Simulation summary

We ran the study of doping limits (r2SCAN, against HSE06's band edges) on CaSr5O6 (space group #12) and found that its n-type doping limit below the CBM is -0.20 eV and its Fermi-level limit for hole doping, measured upward from the top of the valence band is 0.20 eV. We ran the study of doping limits (r2SCAN+rVV10, against HSE06's band edges) on Ga2SnTe (space group I-42d) and found that its n-type doping limit below the CBM is 0.17 eV and its Fermi-level limit for hole doping, measured upward from the top of the valence band is -0.16 eV. When W3Y2O12 (space group #15) is calculated with the study of doping limits (r2SCAN, against HSE06's band edges), the n-type doping limit below the CBM is 0.54 eV and the Fermi-level limit for hole doping, measured upward from the top of the valence band is 2.30 eV. When GaInAg2Se4 (space group #82) is calculated with the study of doping limits (r2SCAN+rVV10, against HSE06's band edges), the n-type doping limit below the CBM is 0.12 eV and the Fermi-level limit for hole doping, measured upward from the top of the valence band is -0.01 eV. We ran the study of doping limits (r2SCAN+rVV10, against HSE06's band edges) on In3AgAs2Se2 (space group #115) and found that its n-type doping limit below the CBM is -0.46 eV, its Fermi-level limit for hole doping, measured upward from the top of the valence band is 0.37 eV and its lower of the n-type and p-type doping limits is -0.46 eV. We ran the study of doping limits (r2SCAN+rVV10, against HSE06's band edges) on KSn3As3 (space group Pnma) and found that its n-type doping limit below the CBM is -0.15 eV and its Fermi-level limit for hole doping, measured upward from the top of the valence band is -0.53 eV. We ran the study of doping limits (r2SCAN, against HSE06's band edges) on PrSiS3 (space group P21/c) and found that its n-type doping limit below the CBM is 0.71 eV. We ran the study of doping limits (r2SCAN, against HSE06's band edges) on HgCu2SiTe2S2 (space group #5) and found that its n-type doping limit below the CBM is 0.65 eV and its Fermi-level limit for hole doping, measured upward from the top of the valence band is -0.27 eV. We ran the study of doping limits (r2SCAN, against HSE06's band edges) on W2SnO8 (space group #13) and found that its n-type doping limit below the CBM is -0.12 eV and its Fermi-level limit for hole doping, measured upward from the top of the valence band is 2.15 eV. We ran the study of doping limits (r2SCAN, against HSE06's band edges) on ordered InAs0.25P0.75 (space group #38) and found that its n-type doping limit below the CBM is -0.98 eV, its Fermi-level limit for hole doping, measured upward from the top of the valence band is -0.47 eV and its larger of the doping-limit offsets E_C − E_lim(n) and E_lim(p) − E_V is -0.47 eV. We ran the study of doping limits (r2SCAN, against HSE06's band edges) on Lu2CSe (space group P63/mmc) and found that its n-type doping limit below the CBM is -1.82 eV and its Fermi-level limit for hole doping, measured upward from the top of the valence band is -0.11 eV. When zircon-type VPrO4 is calculated with the study of doping limits (r2SCAN, against HSE06's band edges), the n-type doping limit below the CBM is -1.144 eV.